DFT results

ErNaP2S6 (space group No. 2) by r2SCAN (remark: 4f levels left out) -> theoretical Eg 2.9 eV
cubic lutetium oxide by DD-RSH-CAM with spin-orbit coupling -> theoretical Eg 6.8 eV [experiment: band gap = 5.8 eV (cubic)]
SnSrLi2O4 (space group No. 121) by HSE06 -> theoretical Eg 4.5 eV
SbAsSe3 (space group No. 14) by HSE06 -> theoretical Eg 1.7 eV